Calculations on BiSbSeTe$_2$ (Cm) with PBE+D3(BJ) yield a minimum first-shell coordination distance d$_{min}$ of Se of 2.847 Å and a longest Se–X distance (X = first-shell neighbor) of 3.102 Å.
Calculations on SeS2 (C2) with PBE+D3(BJ) yield a minimum first-shell coordination distance d$_{min}$ of Se of 2.272 Å and a longest Se–X distance (X = first-shell neighbor) of 2.417 Å.
With PBEsol, we obtain for MnCdSe$_2$ (Cm) a minimum first-shell coordination distance d$_{min}$ of Se of 2.488 Å and a longest Se–X distance (X = first-shell neighbor) of 2.636 Å.
With rev-vdW-DF2, we obtain for In$_4$ISe$_2$S (Cm) a minimum first-shell coordination distance d$_{min}$ of Se of 2.675 Å and a longest Se–X distance (X = first-shell neighbor) of 2.691 Å.
With PBE+D3(BJ), we obtain for P4SeS5 (Cm) a minimum first-shell coordination distance d$_{min}$ of Se of 2.426 Å and a longest Se–X distance (X = first-shell neighbor) of 2.471 Å.
With r2SCAN, we obtain for MnSe$_2$O$_6$ (P2$_1$/c) a minimum first-shell coordination distance d$_{min}$ of Se of 1.718 Å and a longest Se–X distance (X = first-shell neighbor) of 1.738 Å.
With PBE, we obtain for CdZn3S3Se (Cm) a minimum first-shell coordination distance d$_{min}$ of Se of 2.482 Å and a longest Se–X distance (X = first-shell neighbor) of 2.508 Å.
Calculations on Pb$_3$S$_2$Se (C2/m) with PBE yield a minimum first-shell coordination distance d$_{min}$ of Se of 3.068 Å and a longest Se–X distance (X = first-shell neighbor) of 3.112 Å.
Calculations on Ge$_2$SSe (P2$_1$/m) with rev-vdW-DF2 yield a minimum first-shell coordination distance d$_{min}$ of Se of 2.586 Å and a longest Se–X distance (X = first-shell neighbor) of 2.597 Å.
With PBE+D3(BJ), we obtain for Mo$_4$Se$_4$TeS$_3$ (Cm) a minimum first-shell coordination distance d$_{min}$ of Se of 2.514 Å and a longest Se–X distance (X = first-shell neighbor) of 2.525 Å.
Calculations on Bi2Sb2Se3Te3 (Cm) with PBE+D3(BJ) yield a minimum first-shell coordination distance d$_{min}$ of Se of 2.789 Å and a longest Se–X distance (X = first-shell neighbor) of 2.892 Å.
With r2SCAN+D3(BJ), we obtain for Se (P2$_1$/c) a minimum first-shell coordination distance d$_{min}$ of Se of 2.335 Å and a longest Se–X distance (X = first-shell neighbor) of 2.356 Å.
Calculations on Nb2W2S7Se (Pm) with PBE+D3(BJ) yield a minimum first-shell coordination distance d$_{min}$ of Se of 2.545 Å and a longest Se–X distance (X = first-shell neighbor) of 2.573 Å.
Calculations on Pt$_3$TaSe$_8$ (P2/m) with PBE+D3(BJ) yield a minimum first-shell coordination distance d$_{min}$ of Se of 2.515 Å and a longest Se–X distance (X = first-shell neighbor) of 2.609 Å.
With PBEsol, we obtain for Pb6SeTe5 (P2/m) a minimum first-shell coordination distance d$_{min}$ of Se of 3.096 Å and a longest Se–X distance (X = first-shell neighbor) of 3.105 Å.
Calculations on Sn4S5SeTe2 (Cm) with PBEsol yield a minimum first-shell coordination distance d$_{min}$ of Se of 2.687 Å and a longest Se–X distance (X = first-shell neighbor) of 2.721 Å.
Calculations on Cd4ZnSeS4 (Cm) with PBEsol yield a minimum first-shell coordination distance d$_{min}$ of Se of 2.602 Å and a longest Se–X distance (X = first-shell neighbor) of 2.614 Å.
With PBE+D3(BJ), we obtain for W$_2$S$_3$Se (Cm) a minimum first-shell coordination distance d$_{min}$ of Se of 2.531 Å and a longest Se–X distance (X = first-shell neighbor) of 2.538 Å.
With PBEsol, we obtain for GaAgSeTe (Cc) a minimum first-shell coordination distance d$_{min}$ of Se of 2.442 Å and a longest Se–X distance (X = first-shell neighbor) of 2.607 Å.
Calculations on CrVSe$_2$ (C2/m) with PBE yield a minimum first-shell coordination distance d$_{min}$ of Se of 2.563 Å and a longest Se–X distance (X = first-shell neighbor) of 2.676 Å.
With PBE, we obtain for EuGa2S2Se2 (Pm) a minimum first-shell coordination distance d$_{min}$ of Se of 2.411 Å and a longest Se–X distance (X = first-shell neighbor) of 2.483 Å.
Calculations on CdPb$_3$Se$_4$ (C2/m) with r2SCAN yield a minimum first-shell coordination distance d$_{min}$ of Se of 2.897 Å and a longest Se–X distance (X = first-shell neighbor) of 3.184 Å.
With PBEsol, we obtain for beta-Ga$_2$Se$_3$ a minimum first-shell coordination distance d$_{min}$ of Se of 2.356 Å and a longest Se–X distance (X = first-shell neighbor) of 2.472 Å.
With PBEsol, we obtain for NbMo2Se4 (C2/m) a minimum first-shell coordination distance d$_{min}$ of Se of 2.493 Å and a longest Se–X distance (X = first-shell neighbor) of 2.696 Å.
Calculations on SbGaSe$_2$Te (Cm) with PBE+D3(BJ) yield a minimum first-shell coordination distance d$_{min}$ of Se of 2.574 Å and a longest Se–X distance (X = first-shell neighbor) of 2.933 Å.
Calculations on SnSSe (P2/m) with PBE+D3(BJ) yield a minimum first-shell coordination distance d$_{min}$ of Se of 2.704 Å and a longest Se–X distance (X = first-shell neighbor) of 2.708 Å.
Calculations on GaIn$_3$Se$_4$ (Cm) with PBE+D3(BJ) yield a minimum first-shell coordination distance d$_{min}$ of Se of 2.484 Å and a longest Se–X distance (X = first-shell neighbor) of 2.682 Å.
With r2SCAN, we obtain for Pb3SSe2 (C2/m) a minimum first-shell coordination distance d$_{min}$ of Se of 3.059 Å and a longest Se–X distance (X = first-shell neighbor) of 3.095 Å.
Calculations on VZrSe$_4$ (Pc) with PBEsol yield a minimum first-shell coordination distance d$_{min}$ of Se of 2.402 Å and a longest Se–X distance (X = first-shell neighbor) of 2.753 Å.
With PBEsol, we obtain for V$_2$GaAlSe$_8$ (C2) a minimum first-shell coordination distance d$_{min}$ of Se of 2.276 Å and a longest Se–X distance (X = first-shell neighbor) of 2.427 Å.
With r2SCAN+rVV10, we obtain for Ge$_4$SSe$_2$Te (Pm) a minimum first-shell coordination distance d$_{min}$ of Se of 2.552 Å and a longest Se–X distance (X = first-shell neighbor) of 2.572 Å.
With PBE, we obtain for SnZrS$_2$Se$_2$ (C2) a minimum first-shell coordination distance d$_{min}$ of Se of 2.553 Å and a longest Se–X distance (X = first-shell neighbor) of 2.567 Å.